Calculated properties

ωB97X-D3(BJ) predicts that gaseous RuF3(NH2)⁻ (quartet, anion of: amidotrifluororuthenium) has a center-to-ligand d_min(Ru–F) of 1.906 angstrom, a longest Ru–F distance from the central atom to a ligand of 1.937 angstrom, a Ru-N internuclear distance of 1.943 angstrom, a minimum F-Ru-F angle of 92 °, a maximum F-Ru-F angle of 177 ° and a smallest angle between Ru–F and Ru–N bonds at the same Ru atom of 88 °. ωB97X-D3(BJ) predicts that gaseous RuF3Cl⁺ (doublet, cation of: chlorotrifluororuthenium) (remark: a ground state's spin is unsure) has a center-to-ligand d_min(Ru–F) of 1.752 angstrom, a longest Ru–F distance from the central atom to a ligand of 1.769 angstrom, a Ru-Cl internuclear distance of 2.114 angstrom, a smallest angle between Ru–Cl and Ru–F bonds at the same Ru atom of 100 °, a largest ∠Cl–Ru–F of 103 ° and a minimum F-Ru-F angle of 110 °.